fcc Cu(111) / Zr-terminated CuAl2-type Zr2Si(110) junction, layers listed bottom to top, 13:3 commensurate supercell, up to 1.4% strain, close-packed directions misaligned by 11° between successive crystals
functional: r²SCAN
remark: an idealized interface
d⊥ between lower Cu and upper Zr2Si: 0.60 Å
minimum Cu-Si interatomic distance, lower Cu to upper Zr2Si: 2.33 Å
minimum Cu-Zr interatomic distance, lower Cu to upper Zr2Si: 2.67 Å

low-density a-InGaZnO4 (ρ = 5.24 g/cm³), In atom (bonded to 6 O; to 5 O without the defect; 2.57 Å from the defect) at an O vacancy holding two H (charge +2; as one H on metal and a hydroxyl; the missing O was bonded to 2 Ga and 1 Zn; nearest metals Ga at 1.9 Å, Ga at 1.9 Å, Zn at 2.6 Å, In at 3.6 Å and Ga at 3.8 Å)
functional: r²SCAN
remark: not checked against measurements; a learned potential made the glass; without the cell's charged background, about 0.2 eV higher per unit of positive charge; with the core hole its sign may differ
initial-state ΔBE(In 1s) vs. the In mean in the defect-free film: 0.13 eV
initial-state In 1s core-level binding energy shift relative to the same atom in the defect-free structure: 0.16 eV